Computed values

Compound & Space group & System & Theory & Result \\
\hline
NbMoAl$_4$ & #22 & at 10 GPa & revTPSS & density of states within about 0.2 eV of the Fermi level 0.779 states/eV per atom \\
ordered SnSe$_{0.5}$Te$_{0.5}$ & #166 & - & PBE & formation energy -0.39 eV/atom \\